Calculated properties

Task: estimate the r2SCAN result for Na2Ba2In [No. 127].
Answer: volume 40.5 Å³/atom

Task: estimate the r2SCAN result for the (010) surface of CrZn5 [Cmmm].
Answer: surface energy 1.16 J/m2

Task: estimate the r2SCAN, with independent particles result for Si2TeSe [No. 166].
Answer: film's extinction coefficient k at 248 nm 2.21 and film's refractive index n at 248 nm 0.75

Task: estimate the first-order quasi-harmonic phonons in HSE06 (with r2SCAN's k-mesh correction) result for half-Heusler TiPtGe.
Answer: volume at 300 K with vibrations by HSE06 17.49 Å³ per atom and share of the positive part of the expansion at 300 K that modes with a negative Grüneisen parameter cancel, by HSE06 0.00 %